First-principles data

With RPBE//rev-vdW-DF2, we obtain for the N2H4* + O* → NH2NH* + OH* step on the (10-11) surface of Ru (remark: the barrier may be too low, as DFT didn't follow the whole path) an activation barrier with respect to the separately adsorbed reactants of 0.67 eV.

With RPBE//rev-vdW-DF2, we obtain for the MoCl4* + B* → MoCl3* + BCl* step on the (110) surface of Mo (remark: further bonds break past the saddle) an activation barrier with respect to the separately adsorbed reactants of 0.92 eV.